DFT results

Crystal  Space group  System  Functional  Remark  E<sub>vac</sub> − E<sub>VBM</sub> [eV]  observed
tetragonal MnMg<sub>3</sub>O<sub>4</sub>  I4/mmm, tetragonal  (100) face, 10.6 Å film  r²SCAN+rVV10  not the ground state  2.22  -
SnSe3  P21/m  (100) surface, 5.6 Å film  DFT-LDA  -  5.05  -
hexagonal AlIn<sub>2</sub>As<sub>3</sub>  P6<sub>3</sub>mc, hexagonal  (10-10) face, 7.3 Å film  HISS  -  5.59  -
orthorhombic LiKO  Cmce, orthorhombic  (001) face, 12.8 Å film  DFT-LDA  -  4.45  -
monoclinic CsClF<sub>2</sub>  C2/m, monoclinic  (010) face, 12.1 Å film  hybrid DFT (HSE06)  -  7.16  -
cubic SnSrF<sub>6</sub>  Fm-3m, cubic  (001) face, 4.4 Å film  r²SCAN+D3(BJ)  -  9.11  -
scheelite lanthanum orthoniobate  -  (101) face, 9.7 Å film  DFT (PBEsol)  -  5.35  -
NaAcPb2S4  I4/mmm  (100) surface, 8.9 Å film  DFT (r2SCAN)  -  4.50  -
α-quartz silicon(IV) oxide  -  (0001) face, 9.1 Å film  DFT (PBEsol)  -  8.36  SiO2 (amorphous): ionisation energy 9.4 eV
orthorhombic barium fluorozirconate  Cmme, orthorhombic  (110) face, 6.3 Å film  hybrid DFT (HSE06)  -  9.63  -
chromic iodide  -  Ti substitutional on Cr in a sheet, 1 in 8  hybrid DFT (HSE06)  -  6.48  -
monoclinic Hg<sub>3</sub>SSe<sub>2</sub>  Cc, monoclinic  (010) face, 6.4 Å film  DFT (r2SCAN)  -  5.54  -
MoWS<sub>4</sub>  -  ultrathin sheet  DFT (PBEsol)  -  5.85  -
Rb2RuCl5Br  I4mm  (100) surface, 7.0 Å film  DFT (r2SCAN)  -  6.08  -
tetragonal AlAg<sub>2</sub>BO<sub>4</sub>  I-4, tetragonal  (100) face, 7.2 Å film  DFT (r2SCAN)  -  5.64  -
tetragonal AgNa<sub>2</sub>Cl<sub>3</sub>  I4/mmm, tetragonal  (001) face, 8.3 Å film  TASK  -  5.01  -
SnSSe  -  neutral antisite S on the Se sublattice in a sheet, 24-atom cell  DFT (PBEsol)  -  6.37  -
tetragonal potassium manganese trichloride  P4/mbm, tetragonal  (100) face, 10.3 Å film  DFT (PBEsol)  not the ground state  5.16  -
Ba2Si3O8  P21/c  (100) surface, 12.4 Å film  DFT (PBEsol)  -  5.52  -
α-UO3  P-3m1  (10-10) surface, 13.0 Å film  rVV10+U  -  7.57  -
MgZn3Se3Te  P3m1  (11-20) surface, 4.1 Å film  DFT (r2SCAN)  -  6.21  -
KSnH  Ama2  (100) surface, 7.0 Å film  hybrid DFT (HSE06)  -  2.86  -
In2S3  Pbam  sheet, 1 layer  DFT-LDA  -  6.54  -
CsKPdH2  I4mm  (110) surface, 12.0 Å film  HLE17  -  3.47  -
Li2UBr6  P-31c  sheet, 2 layers  HISS  not the ground state  8.63  -
monoclinic Pb<sub>4</sub>O<sub>2</sub>SBr<sub>2</sub>  C2/m, monoclinic  (010) face, 6.1 Å film  HISS  -  5.75  -
ditin trioxide  -  ultrathin sheet  HSEsol  -  5.96  -
BaZn2Sb2  P-3m1  (11-20) surface, 4.5 Å film  r²SCAN+D3(BJ)-ATM  -  3.92  -
monoclinic Ga<sub>2</sub>Ge<sub>2</sub>O<sub>7</sub>  P2<sub>1</sub>/c, monoclinic  (010) face, 4.9 Å film  DFT (PBEsol)  -  7.69  -
monoclinic MoWSSe<sub>3</sub>  P2/m, monoclinic  ultrathin sheet, 1 layer  HSE06+D3  doubtful  5.58  -
SnAt<sub>2</sub>  -  Al substitutional on Sn in a sheet, 1 in 12  DFT (PBEsol)  -  4.27  -
monoclinic CdPb<sub>3</sub>SSe<sub>3</sub>  Cm, monoclinic  (010) face, 8.4 Å film  hybrid DFT (HSE06)  -  5.17  -